DFT results

- Al₈Cu₂Ni₃Rh₃ (P4/mmm): DFT-HSE06 density of states within about 0.4 eV of the Fermi energy 0.277 states/eV per atom
- MoPtRuW (Pmmm): DFT-HSE06 density of states within about 0.4 eV of the Fermi energy 0.436 states/eV per atom
- Ag₃AuIn₂ (P3m1), magnesium incorporated on the silver sublattice (Mg_Ag) (site 4 of 6), 1 out of 24: DFT-r2SCAN density of states within about 0.4 eV of the Fermi energy 0.318 states/eV per atom
- Al₁₂W (Im3̄), zirconium incorporated on the aluminum sublattice (Zr_Al), 1 out of 24: r2SCAN+SOC density of states within about 0.4 eV of the Fermi energy 0.360 states/eV per atom
- BFe₆Si₂ (P6̄2m): DFT-HSE06 density of states within about 0.4 eV of the Fermi energy 0.251 states/eV per atom, spin polarization ratio near the Fermi energy -54.49 %, largest atomic spin magnetic moment 2.656 μ_B
- CaYPd6 (P4/mmm): mBEEF density of states within about 0.4 eV of the Fermi energy 0.722 states/eV per atom
- Co4Al3Si (R3): DFT-HSE06 density of states within about 0.4 eV of the Fermi energy 0.407 states/eV per atom
- HfMnPd₆ (P4/mmm), neutral antisite palladium on the manganese sublattice (Pd_Mn), 32-site supercell: r2SCAN+rVV10 density of states within about 0.4 eV of the Fermi energy 0.725 states/eV per atom, spin polarization ratio near the Fermi energy -2.31 %, total spin moment per cell 13.57 μ_B, largest atomic spin magnetic moment 4.326 μ_B
- CuAgB2F10 (P4): SCAN density of states within about 0.4 eV of the Fermi energy 0.070 states/eV per atom, spin polarization ratio near the Fermi energy -40.15 %, largest atomic spin magnetic moment 0.833 μ_B
- Ba5Ga2Sb (Fmmm): DFT-r2SCAN density of states within about 0.4 eV of the Fermi energy 0.858 states/eV per atom
- Au₆In₃Sb₂ (P2₁/c): DFT-r2SCAN density of states within about 0.4 eV of the Fermi energy 0.314 states/eV per atom
- Cu₂Hf₃PtZn₃ (P31m), neutral carbon in an interstitial position (Cᵢ), 27-site supercell: DFT-HSE06 density of states within about 0.4 eV of the Fermi energy 0.487 states/eV per atom
- Pd₄Ti (I4/m), neutral antisite titanium on the palladium sublattice (Ti_Pd), 30-site supercell: DFT-HSE06 density of states within about 0.4 eV of the Fermi energy 0.583 states/eV per atom
- hexagonal Si₃Ti₅, indium incorporated on the silicon sublattice (In_Si), 1 out of 12: DFT-r2SCAN density of states within about 0.4 eV of the Fermi energy 0.652 states/eV per atom
- LaPtIn3 (I4mm): BEEF-vdW density of states within about 0.4 eV of the Fermi energy 0.496 states/eV per atom
- Al₂CMo₃ (P4₁32), chromium incorporated on the molybdenum sublattice (Cr_Mo), 1 out of 12: DFT-PBEsol density of states within about 0.4 eV of the Fermi energy 0.654 states/eV per atom, spin polarization ratio near the Fermi energy 5.47 %, total spin moment per cell 1.57 μ_B, largest atomic spin magnetic moment 1.299 μ_B
- Hf₂Ni₂Pd₂Sb₄Ti (P1), copper incorporated on the nickel sublattice (Cu_Ni) (site 1 of 2), 1 out of 6: r2SCAN+rVV10 density of states within about 0.4 eV of the Fermi energy 0.388 states/eV per atom
- Ni₂Si₄Zr₃ (C2/m): r2SCAN+rVV10 density of states within about 0.4 eV of the Fermi energy 0.379 states/eV per atom
- Ag₅Pt (P6̄m2), copper incorporated on the silver sublattice (Cu_Ag) (site 2 of 3), 1 out of 20: DFT-HSE06 (remark: doubtful) density of states within about 0.4 eV of the Fermi energy 0.289 states/eV per atom
- Ir4PtAl5 (P4/mmm), Si substituting for Al (next to 8 Ir), 1 in 20: r2SCAN+SOC density of states within about 0.4 eV of the Fermi energy 0.210 states/eV per atom
- MoTa₅W₆ (Immm), neutral antisite tantalum on the tungsten sublattice (Ta_W) (next to 1 Mo and 7 Ta), 24-site supercell: HSE03 density of states within about 0.4 eV of the Fermi energy 0.592 states/eV per atom
- 2H-Ag, lithium on a lattice site (Li_Ag), with 2.78% lithium: DFT-r2SCAN density of states within about 0.4 eV of the Fermi energy 0.265 states/eV per atom
- NaCl-type CdSe, tellurium incorporated on the cadmium sublattice (Te_Cd), 1 out of 16: DFT (LDA) density of states within about 0.4 eV of the Fermi energy 0.147 states/eV per atom
- Bi₈Rh₃Y₄ (P4̄m2), neutral antisite rhodium on the bismuth sublattice (Rh_Bi) (site 3 of 4), 30-site supercell: DFT-r2SCAN density of states within about 0.4 eV of the Fermi energy 0.692 states/eV per atom
- B11 AgTi (P4/nmm), cadmium incorporated on the titanium sublattice (Cd_Ti), 1 out of 16: DFT-r2SCAN density of states within about 0.4 eV of the Fermi energy 0.550 states/eV per atom
- Cu₂GaMnSe₄ (I4̄2m), neutral missing copper atom (v_Cu), 32-site supercell: DFT-r2SCAN density of states within about 0.4 eV of the Fermi energy 0.384 states/eV per atom, spin polarization ratio near the Fermi energy 69.25 %, total spin moment per cell 15 μ_B, largest atomic spin magnetic moment 4.070 μ_B
- Ge₂Pt₂Zn₃ (P6₃/mmc): optB86b-vdW density of states within about 0.4 eV of the Fermi energy 0.288 states/eV per atom
- RuSn₈ (P6̄2m): DFT-r2SCAN density of states within about 0.4 eV of the Fermi energy 0.532 states/eV per atom, second-order elastic constant C11 53.01 GPa, second-order elastic constant C12 60.33 GPa, second-order elastic constant C13 46.34 GPa, second-order elastic constant C33 78.42 GPa, second-order elastic constant C44 12.02 GPa
- Fe₂GaSi (P4/mmm), zinc incorporated on the silicon sublattice (Zn_Si), 1 out of 8: DFT-PBEsol density of states within about 0.4 eV of the Fermi energy 0.910 states/eV per atom, spin polarization ratio near the Fermi energy -22.34 %, largest atomic spin magnetic moment 0.268 μ_B
- HfZrTaS6 (P312): DFT-r2SCAN density of states within about 0.4 eV of the Fermi energy 0.396 states/eV per atom
- GeIr₂Mg₄Si (P6̄m2): LDA+SOC density of states within about 0.4 eV of the Fermi energy 0.298 states/eV per atom
- AuCrPt₆ (P4/mmm), nickel incorporated on the gold sublattice (Ni_Au), 1 out of 4: r2SCAN+rVV10 density of states within about 0.4 eV of the Fermi energy 1.023 states/eV per atom, spin polarization ratio near the Fermi energy 24.11 %, total spin moment per cell 12.42 μ_B, largest atomic spin magnetic moment 2.917 μ_B